DFT results

Crystal, Space group, System, Functional, Remark, Result
Ga2GeMgN4, Pmm2, -, DFT (r2SCAN), -, hole effective mass mh* harmonically averaged over directions 1.238 m_e; median of the optical transition energies 7.846 eV
Sr2MgGa3Sn4, C222, "Bi substituting for Sn (site 1 of 3), 1 in 12", TM, -, electronic density of states near the Fermi level (within about 0.4 eV) 0.354 states/eV per atom
Al2Fe, P4/mmm, "substitutional Zn on the Fe site, 1 in 8", DFT-PBEsol, -, substitution energy E_sub 1.16 eV
Fe6Ga, R-3m, "(0001) surface, 11.4 Å film", PBEsol+DMFT, -, largest local d moment surviving at long times in the paramagnet 2.729 Bohr magnetons; max. instantaneous d moment 2.868 Bohr magnetons
MnPd10, C2/m, -, SevenNet-l3i5 (machine-learned potential), -, mean atomic volume 15.3 Å³ per atom
Au3GaSn, P21/m, -, MACE-MPA-0 (machine-learned potential), -, bulk elastic modulus 66 GPa
Al6CuPt3, P3m1, "neutral Cu on the Al site (site 5 of 6), 40-atom cell", DFT (r2SCAN), -, electronic density of states near the Fermi level (within about 0.4 eV) 0.191 states/eV per atom
Ba2O6ReSr, C2/m, "(010) facet, 11.9 Å film", r2SCAN+D3(BJ), doubtful: it includes the strain energy of another functional's geometry, surface energy σ 1.08 J m⁻²